formula  case  theory  remark  atomic s spin population ρs in the PAW sphere [electrons]  p-projected spin density integrated over the atomic PAW sphere [electrons]
InGaZnO4 quenched into the amorphous state at 3 K ps⁻¹  O atom (neighbours Zn at 1.95 Å (which has 4 O), Zn at 1.96 Å (4 O), In at 2.07 Å (4 O); 2.32 Å from the defect) at an O vacancy (charge +1; the missing O was bonded to 1 In, 1 Ga and 2 Zn; nearest metals Ga at 1.8 Å, Zn at 1.9 Å, In at 2.5 Å, Zn at 2.8 Å and Ga at 3.6 Å)  r2SCAN meta-GGA  a learned potential made the glass; it may ionize in a larger cell; this form is never the stable one in HSE06  0.009  0.066